DFT results

With r²SCAN, we obtain for Cu2 In1 Pd5 (I4/mmm) a 11 component of the elastic stiffness tensor in Voigt notation of 213 GPa, a 12 component of the elastic stiffness tensor in Voigt notation of 118 GPa, a 13 component of the elastic stiffness tensor in Voigt notation of 160 GPa, a 33 component of the elastic stiffness tensor in Voigt notation of 186 GPa, a 44 component of the elastic stiffness tensor in Voigt notation of 91.7 GPa and a 66 component of the elastic stiffness tensor in Voigt notation of 57.5 GPa.
With r²SCAN, we obtain for Ga5 In1 Sc6 (Immm) a 44 component of the elastic stiffness tensor in Voigt notation of 69.4 GPa, a 55 component of the elastic stiffness tensor in Voigt notation of 9.9 GPa and a 66 component of the elastic stiffness tensor in Voigt notation of 69.2 GPa.